First-principles data

According to r2SCAN meta-GGA, AuCu₄Ag [F-43m, #216] has a ρ_calc of 11.46 g/cm3, an average distance from each atom to its closest neighbor of 2.568 Å, a lattice parameter along the a axis of 6.867 Å and a mean distance d_avg of the 16 nearest atoms from the Ag site of 2.879 Å.
According to DFT (PBEsol), Ba3SrCl8 [Pm-3m] has a calculated band gap of 5.0 eV.
At the rVV10 level, C₂ZnN₂S₂ [P2₁/c, #14] shows a lowest Γ-point phonon frequency excluding acoustic modes (imaginary reported as negative) of 24.55 cm⁻¹.
At the r2SCAN meta-GGA level, HfZrSn₂Se₈ [I-4m2, #119] shows a heat of formation of -0.8 eV per atom.
According to PET-OMat-S (machine-learned potential), Ti₃Ta₂NbMn₃Ru₃ [Cmm2, #35] (remark: without LO-TO splitting) has a maximum zone-center phonon frequency (no LO-TO splitting) of 323 cm⁻¹.
According to r²SCAN+D3(BJ), magnesium selenide (MgSe) [P4/nmm, #129] has a cell volume per atom of 23 Å3/atom.
At the r²SCAN+SOC level, Sn₇Si [R3m, #160] (+1.5% biaxial strain in the (11-20) plane) shows a calculated band gap of 0.0 eV.
According to MS-B86bl, SrLaAg₂Ga₂ [P-3m1, #164] (-1.2% uniaxial strain along [11-20]) has a cell volume per atom of 25 Å3/atom.